Calculated properties

Ga4SiO8 (C2/m), interstitial Ga by r²SCAN with HSE06 band edges (remark: further charges may be stable) -> (+3/+1) CTL above the VBM 2.82 eV, (+3/+1) CTL below the CBM 1.78 eV